Simulation summary

At the PBEsol ΔSCF on r2SCAN+rVV10 geometries level, a surface Hf atom (bonded to 5 O, and to O of the adsorbate; 0.8 Å below the adsorbate-free surface's top heavy atom; one of 2 alike) beside intact adsorbed Si(OEt)4 on bare monoclinic HfO2(001) (coverage 0.95 per nm²) (remark: its lab check passed, but had no case like this; the surface is metastable, as it has a lower form; partly dissociated, with a bond stretched by over 18%; its calibration, in a metal, may not carry over; at best metastable, as a reacted form is lower; less sure for a transition metal in a compound) shows a Hf 4f7/2 core ionization energy (relative to the vacuum level of the surface with no adsorbate, calibrated using one experimental peak) of 21.78 eV.